Computed values

monoclinic MgSn3O4 in Cm by PBE+D3(BJ) -> E_form -1.46 eV per atom
rhombohedral Al2InGaO6 in R3 by SevenNet-l3i5 (machine-learned potential) -> E_form -2.31 eV per atom
rhombohedral In2TeSe in R3m, free-standing 2D crystal, number of layers: 1 by PET-OMAD-S+D3(BJ) (machine-learned potential) -> E_form -0.19 eV per atom
orthorhombic Ti2CN in Cmmm by DFT-r2SCAN -> E_form -1.55 eV per atom
hexagonal MoPBr in P6_3mc, free-standing 2D crystal, number of layers: 1 by DFT (LDA) -> E_form -0.30 eV per atom
tetragonal HfCoNiSi2 in I-4m2 by PET-OMat-S (machine-learned potential) -> E_form -0.73 eV per atom
monoclinic TaSnSe4 in P2/m by PBE+D3(BJ) -> E_form -0.54 eV per atom
rhombohedral Y2ClF in R3m by DFT-PBE -> E_form -1.98 eV per atom